DFT results

We ran r²SCAN+rVV10 on Y4TiF16 (P-1) and found that its ΔHf is -4.29 eV/atom.

We ran r²SCAN+U on Ba2BiGaO5 (P21) and found that its ΔHf is -2.39 eV/atom.